formula & space group & method & remark & magnetic moment [μB/atom] \\
\hline
trigonal ordered Hf$_{0.5}$Ti$_{0.5}$Fe$_{2}$ & No. 164 & DFT (PBEsol) & doubtful: two programs disagree under PBEsol & 0.82 \\